Q: What does r2SCAN meta-GGA give for the (100) surface of 2-MnP4 (P-1) (ending in P over P and P, from the bulk band edges)?
A: The conduction band minimum below the vacuum level is 4.7 eV.

Q: What does r2SCAN meta-GGA give for the (1 1 2) face of TlPrMo$_{2}$O$_{8}$ (P4/nnc, #126) (O-terminated, with O and O beneath, from the bulk band edges) (remark: 4f levels left out)?
A: The conduction band minimum below the vacuum level is 3.3 eV.

Task: estimate the HSE06 hybrid DFT result for the (10$\bar{1}$2) face of cinnabar (mercury(II) sulfide) (S-terminated, with Hg beneath, from the bulk band edges).
Answer: conduction band minimum below the vacuum level 4.2 eV

Q: What does r2SCAN+rVV10 give for the (1 1 0) face of Rb$_{4}$Zr$_{6}$CCl$_{18}$ (C2/m, #12) (Rb-terminated, with Cl and Cl beneath, from the bulk band edges)?
A: The conduction band minimum below the vacuum level is 3.2 eV.

Task: estimate the r2SCAN meta-GGA result for the (4 0 1) face of CuMg$_{4}$O$_{5}$ (C2/m, #12) (O-terminated, with CuMg$_{4}$O$_{3}$ beneath, from the bulk band edges).
Answer: conduction band minimum below the vacuum level 3.3 eV

Task: estimate the HSE06 hybrid DFT result for the (0 1 0) face of BaRuO$_{4}$F (P$\bar{1}$, #2) (O-terminated, with O beneath, from the bulk band edges).
Answer: conduction band minimum below the vacuum level 6.4 eV

Task: estimate the r2SCAN+rVV10 result for the (0 1 0) face of HgZn$_{3}$Te$_{4}$ (Pmn2$_{1}$, #31) (Zn$_{2}$Te$_{2}$-terminated, with Te beneath, from the bulk band edges).
Answer: conduction band minimum below the vacuum level 4.1 eV

Q: What does HSE06 hybrid DFT give for the (311) surface of half-Heusler TaCoSn (F-43m) (ending in half a plane of Sn over Ta, from the bulk band edges)?
A: The conduction band minimum below the vacuum level is 3.7 eV.

Task: estimate the r2SCAN meta-GGA result for the (1 1 0) face of PtSnTe (P2$_{1}$3, #198) (Pt$_{2}$SnTe-terminated, with 2 Sn beneath, from the bulk band edges).
Answer: conduction band minimum below the vacuum level 4.4 eV

Q: What does r2SCAN meta-GGA give for the (1-10) surface of LaBN2 (P-1) (ending in half a plane of N over B, from the bulk band edges)?
A: The conduction band minimum below the vacuum level is 1.9 eV.

Q: What does HSE06 hybrid DFT give for the (010) surface of CeB2O4Cl (P-1) (ending in Cl over Ce, O and O, from the bulk band edges)?
A: The conduction band minimum below the vacuum level is 2.4 eV.

Task: estimate the r2SCAN meta-GGA result for the (1 1 1) face of ZnSc$_{2}$S$_{4}$ (Fd$\bar{3}$m, #227) (terminated by half a layer of Sc, with Zn beneath, from the bulk band edges).
Answer: conduction band minimum below the vacuum level 3.9 eV

Q: What does r2SCAN meta-GGA give for the (1 0 $\bar{1}$) face of calcium dioxide (CaO$_{2}$) (C2/c, #15) (O-terminated, with Ca beneath, from the bulk band edges)?
A: The conduction band minimum below the vacuum level is 1.6 eV.

Task: estimate the r2SCAN meta-GGA result for the (001) surface of GaVO4 (C2/m) (ending in 2 O over GaO, from the bulk band edges).
Answer: conduction band minimum below the vacuum level 4.8 eV

Task: estimate the HSE06 hybrid DFT result for the (0 1 0) face of dipotassium tetrachlorozincate (K$_{2}$ZnCl$_{4}$) (Pna2$_{1}$, #33) (K-terminated, with 2 Cl beneath, from the bulk band edges).
Answer: conduction band minimum below the vacuum level 1.3 eV

Task: estimate the HSE06 hybrid DFT result for the (0 0 1) face of strontium calcium orthosilicate (SrCaSiO$_{4}$) (P2$_{1}$/m, #11) (Sr-terminated, with O beneath, from the bulk band edges).
Answer: conduction band minimum below the vacuum level -1.7 eV

Q: What does r2SCAN meta-GGA give for the (1 0 0) face of barium indium niobate (Ba$_{2}$InNbO$_{6}$) (Fm$\bar{3}$m, #225) (O-terminated, with 2 Ba beneath, from the bulk band edges)?
A: The conduction band minimum below the vacuum level is 0.2 eV.

Task: estimate the HSE06 hybrid DFT result for the (10$\bar{1}$3) face of CdI2-type stannic selenide (Se-terminated, with Se, Sn and Se beneath, from the bulk band edges).
Answer: conduction band minimum below the vacuum level 5.5 eV
Measurements on SnSe2 (P-3m1) find an electron affinity of 5.18 eV (n-type).

Task: estimate the HSE06 hybrid DFT result for the (1 1 0) face of HgCd$_{2}$S$_{3}$ (Cmc2$_{1}$, #36) (HgCdS$_{2}$-terminated, with Cd$_{2}$S$_{2}$ beneath, from the bulk band edges).
Answer: conduction band minimum below the vacuum level 4.8 eV

Task: estimate the HSE06 hybrid DFT result for the (0 1 1) face of Cs$_{3}$HgCl$_{5}$ (Pnma, #62) (Cl-terminated, with Cl and Cs beneath, from the bulk band edges).
Answer: conduction band minimum below the vacuum level 3.1 eV

Task: estimate the r2SCAN meta-GGA result for the (110) surface of Cu2GaAlSe2S2 (C2) (ending in Se over Ga, from the bulk band edges).
Answer: conduction band minimum below the vacuum level 4.0 eV

Task: estimate the HSE06 hybrid DFT result for the (1 1 0) face of Cd$_{4}$Te$_{2}$SeS (I$\bar{4}$2m, #121) (Cd$_{2}$Te$_{2}$-terminated, with Cd$_{2}$SeS beneath, from the bulk band edges).
Answer: conduction band minimum below the vacuum level 4.7 eV

Q: What does r2SCAN meta-GGA give for the (100) surface of double perovskite Ba2YBiO6 (Fm-3m) (ending in YBiO4 over Ba2O2, from the bulk band edges)?
A: The conduction band minimum below the vacuum level is 2.5 eV.

Task: estimate the r2SCAN meta-GGA result for the (1 1 0) face of stannite copper cadmium germanium selenide (Se-terminated, with 2 Cu beneath, from the bulk band edges).
Answer: conduction band minimum below the vacuum level 5.4 eV